Computed values

Ag2Rh2La3Si4 in Immm | r²SCAN | E_f: -0.8 eV/atom